an extra Br atom in amorphous WSi2, in one cell, at the highest saddle of the easiest endless path, with nearby atoms Si 2.40, W 2.48, Si 2.50, Si 2.57, Si 2.72 Å away; DFT (r2SCAN) (remark: a learned potential made the glass; no mode is imaginary here, as the unstable one also moves the host); ν_min of the three Br modes (host fixed): 123 1/cm; median of the three bromine vibration frequencies in the frozen-host approximation: 181 1/cm; ν_max of the three Br modes (host fixed): 232 1/cm
OH-terminated m-ZrO2(-111) (4.5 bridging OH nm⁻²), C atom (bonded to 3 H and C) of intact adsorbed EtI, areal coverage of 0.75 per square nanometer; r2SCAN+rVV10; minimum C–H bond length: 1.09 Å; longest C-H bond distance: 1.10 Å; bonded C–C distance: 1.51 Å; height above the topmost non-hydrogen atom of the adsorbate-free surface: 2.4 Å
amorphous In-Ga-Zn-O (In:Ga:Zn = 2:3:1), O atom (neighbours Ga at 1.87 Å (which has 4 O), In at 2.09 Å (4 O), In at 2.15 Å (5 O); 2.56 Å from the defect) at an O vacancy with one H 3.0 Å away (charge 0; as H on metal; the missing O was bonded to 2 In, 1 Ga and 1 Zn; the metals nearest to the vacant site are In at 1.9 Å, In at 2.0 Å, In at 2.6 Å, In at 2.9 Å and In at 3.4 Å); DFT (r2SCAN) (remark: a learned potential made the glass; the structure isn't a minimum in HSE06; this form is never the stable one in HSE06); s-projected atomic spin population (PAW sphere): 0.007 electrons; p-orbital spin population in the atom's PAW sphere: 0.072 electrons
Ag solute at the (20-21)[1-210] STGB in hcp Ru, 1.39 solute atoms/nm²; DFT (r2SCAN) (remark: this method missed its lab check); segregation energy at the most stable site, relative to the most stable site in bulk Ru (negative = bound): -1.02 eV
hydroxylated α-cristobalite SiO2(101) with 4.9 single silanols per nm², reaction O-MoCl4* + H2O2 → O-MoCl3(OOH)* + HCl (co-reactant's ligand exchange; following O-H* + MoCl5 → O-MoCl4* + HCl; the grafted Mo is bonded to one O of the surface), slab model with a 1.63 nm² lateral cell; HSE06-D3(BJ)//r2SCAN+rVV10 with a ωB97M-V cluster correction (remark: r2SCAN+rVV10 missed its lab check on barriers; a lower path may exist; other bonds change too; the saddle may be that of another motion); reverse activation barrier measured from the adsorbed final state: 0.18 eV; overall energy barrier including desorption (largest rise from any state to a later one): 1.17 eV
interstitial boron at the (113)[1-10] Σ11 symmetric tilt grain boundary of fluorite CoSi2, 1 solute atom per 0.94 nm²; RPBE (remark: not checked against measurements; it's nearly two separate defects in one place; on the faces it's nearly two separate defects; the fracture surfaces are metastable; may depend strongly on the coverage); Rice-Wang embrittlement energy per solute atom, signed negative for embrittlers and positive for cohesion enhancers, solute at its lowest-energy site on either fracture surface: -0.84 eV
amorphous In-Ga-Zn oxide (In:Ga:Zn = 3:1:2), Ga atom (with a share of the trapped electrons; neighbours O at 1.90, 1.94 and 1.95 Å; nearest metal Zn at 2.49 Å; 1.61 Å from the defect) at an O vacancy with one H 3.6 Å away (charge -1; as H on metal; the missing O was bonded to 3 In and 1 Ga; the metals nearest to the vacant site are Zn at 1.5 Å, Ga at 1.6 Å, In at 2.5 Å, Zn at 2.8 Å and Zn at 3.5 Å); DFT (r2SCAN) (remark: not checked against measurements; a learned potential made the glass; it may ionize in a larger cell; metals trap two of the electrons, and in HSE06 such forms are almost never as stable as charge +1; without the cell's charged background, about 0.2 eV higher per unit of positive charge; with the core hole its sign may differ); ΔEB(Ga 1s, initial state) with respect to the pristine-film Ga average: -0.02 eV; initial-state ΔBE(Ga 1s) vs. the same atom without the defect: -0.15 eV
V_O near the orthorhombic Hf0.5Zr0.5O2(100)/amorphous SiO2 interface, at a depth of 0.3 Å in orthorhombic Hf0.5Zr0.5O2, measured from interface 2; TASK (remark: one site in one model; the same calculation in HSE06 missed its lab check); thermodynamic transition level (0/-1) with respect to the valence band maximum of orthorhombic Hf0.5Zr0.5O2: 4.66 eV; thermodynamic transition level (-1/-2) with respect to the valence band maximum of orthorhombic Hf0.5Zr0.5O2: 4.77 eV
bimolecular gas-phase abstraction step GeH3 + BCl3 → GeH3Cl + BCl2; transition-state theory with Eckart tunneling on r2SCAN-D4//ωB97X-D3(BJ); common logarithm of the high-pressure limiting rate coefficient in cm³ molecule⁻¹ s⁻¹ at 100 °C: -24.1; common logarithm of the high-pressure limiting rate coefficient in cm³ molecule⁻¹ s⁻¹ at 200 °C: -21.8; common logarithm of the high-pressure limiting rate coefficient in cm³ molecule⁻¹ s⁻¹ at 300 °C: -20.3; common logarithm of the high-pressure limiting rate coefficient in cm³ molecule⁻¹ s⁻¹ at 400 °C: -19.2
clean AlN(10-10), reaction AsH3(g) → AsH2* + H* (dissociative adsorption; AsH2 goes to the Al atom and H to the N atom) at two top atoms that face each other across a trough (bare Al and bare N), 1.23 nm² cell; RPBE//r2SCAN+rVV10 (remark: not checked against measurements); initial-state adsorption energy ΔE_ads (negative if energetically favourable): -0.40 eV; final-state energy referenced to the separated reactants: -1.38 eV
amorphous indium gallium oxide with an atomic In:Ga ratio of 2:1, O atom (bonded to 1 In and 2 Ga; 3.00 Å from the defect) at interstitial H (charge +1; as a hydroxyl; nearest metals In at 2.6 Å, In at 2.8 Å, In at 2.8 Å, Ga at 3.3 Å and In at 3.6 Å); HSE06 on r2SCAN geometries (remark: such values missed their lab check; a learned potential made the glass); NQCC C_Q for ¹⁷O: 5.23 MHz
amorphous indium zinc oxide with an atomic In:Zn ratio of 1:5, In atom (bonded to 4 O and 1 H; to 4 O without the defect; 1.90 Å from the defect) at interstitial H (charge -1; as H on metal; nearest metals Zn at 1.7 Å, In at 1.9 Å, In at 2.8 Å, Zn at 2.8 Å and Zn at 2.9 Å); HSE06 on r2SCAN geometries (remark: such values missed their lab check, which had only other elements; a learned potential made the glass; usually not the lowest form at this charge); ¹¹⁵In nuclear quadrupole coupling constant (C_Q): 182 MHz